[RPBE on rescaled r²SCAN geometries] one nitrogen atom introduced into the amorphous Ta50C25N25 structure, in one cell, at the highest saddle of the easiest endless path, with nearby atoms Ta 2.01, C 2.06, Ta 2.09, Ta 2.13 Å away, without zero-point energy (remark: not checked against measurements; a most stable site has a host atom moved to another place, and a lower one may have been missed; exchange with the host's own atoms wasn't searched, and may be easier; for H in metallic glasses such barriers are mostly above the measured ones; a learned potential made the glass): diffusion energy barrier = 2.86 eV
[HSE06 on r²SCAN+rVV10 geometries] La-doped polar orthorhombic HfO2 (Pca2₁) with La on 6.25% of cation sites and charge-compensating vacancies on 1.56% of O sites, (111) film under 0% biaxial strain, one quasirandom Hf30La2O63 supercell, lowest of the unconstrained polarization-reversal paths found, 32 f.u. reversed (remark: the saddle is unconfirmed): calculated E_g (at the transition state) = 5.75 eV
[HSE06 on r²SCAN geometries] amorphous InGaZnO_x (In/Ga/Zn molar ratio 3/1/2), O atom (bonded to 3 In and 1 Zn; 3.87 Å from the defect) at interstitial H (charge -1; as a hydroxyl; nearest metals Ga at 2.4 Å, Ga at 2.5 Å, In at 2.6 Å, In at 2.7 Å and Zn at 3.2 Å) (remark: such values missed their lab check; a learned potential made the glass; it may ionize in a larger cell; metals trap two of the electrons, and in HSE06 such forms are almost never as stable as charge +1): ¹⁷O quadrupole coupling constant (C_Q) = 2.01 MHz
[RPBE ΔSCF on r²SCAN+rVV10 geometries] clean Cu(100), N atom (in C2H6N; bonded to 2 C, and to 2 Cu of the surface) of the adsorbed product of the step Ti(NMe2)4 → Ti(NMe2)3* + NMe2*, adsorbed at a surface density of 0.99 × 10¹⁴ per cm² (remark: not checked against measurements; the product may have lower forms): N 1s binding energy shift with respect to N bound to 2 C and one Ti in gas-phase TDMAT (work function of the adsorbate-free surface added) = -0.51 eV
[r²SCAN ΔSCF on r²SCAN+rVV10 geometries] bare GaAs(110), W atom (bonded to 6 F, and to As of the surface) of intact adsorbed WF6, coverage 0.74 per nm² (remark: not checked against measurements; less sure, as electrons probably drifted into a level that the hole pulls down; less sure for a transition metal in a compound): shift in W 4f7/2 core ionisation energy relative to tungsten attached to 6 F in WF6 gas = -4.79 eV, W 4f7/2 final-state shift (screening part only) vs. W bonded to 6 F in WF6(g) = -3.72 eV
[r²SCAN ΔSCF] amorphous Ga2O3, O atom (neighbours Ga at 1.81 Å (which has 4 O), Ga at 1.83 Å (4 O), Ga at 1.90 Å (3 O); 3.01 Å from the defect) at an O vacancy with one H 2.6 Å away (charge -1; as H on metal; the missing O was bonded to 4 Ga; the metals nearest to the vacant site are Ga at 1.5 Å, Ga at 1.8 Å, Ga at 2.3 Å, Ga at 2.3 Å and Ga at 3.3 Å) (remark: not checked against measurements; a learned potential made the glass; metals trap two of the electrons; without the cell's charged background, about 0.2 eV higher per unit of positive charge): oxygen 1s core-level binding energy minus its mean value in the film without defects = -0.10 eV
[r²SCAN molecular dynamics] Sb2Te3, tellurium recoil atom, tetradymite structure, PKA bonded to 6 Sb, 140-atom supercell at 0 K, r2SCAN+rVV10 lattice constants, recoil direction [0.61 -1 0.39 -0.08], 37° off the nearest bond direction, impact parameter 1.6 Å to the Te atom 4.0 Å ahead, single trajectory at a PKA energy of 20.6 eV: displacement of the primary knock-on atom from its lattice site at 7.03 fs = 0.39 Å, displacement of the primary knock-on atom from its lattice site at 11.11 fs = 0.62 Å, displacement of the primary knock-on atom from its lattice site at 17.35 fs = 0.95 Å, displacement of the primary knock-on atom from its lattice site at 23.87 fs = 1.29 Å, displacement of the primary knock-on atom from its lattice site at 35.93 fs = 1.84 Å, displacement of the primary knock-on atom from its lattice site at 52.87 fs = 2.47 Å
[transition-state theory on r²SCAN+rVV10] clean Al(111), etch step CH3F(g) → CH3 (on 1 Al) + F (on 1 Al) (CH3F breaking its C-F bond), 1.10 nm² surface cell (remark: not checked against measurements): log10 of the pseudo-first-order rate constant in s⁻¹ per free site, from the gas at 1 Torr and 25 °C = -3.3, log10 of the pseudo-first-order rate constant in s⁻¹ per free site, from the gas at 1 Torr and 250 °C = -0.4, log10 of the pseudo-first-order rate constant in s⁻¹ per free site, from the gas at 1 Torr and 600 °C = 1.5, base-10 logarithm of the forward rate constant in s⁻¹ at 25 °C, with the adsorbed state as the initial state = 3.5, base-10 logarithm of the forward rate constant in s⁻¹ at 250 °C, with the adsorbed state as the initial state = 7.3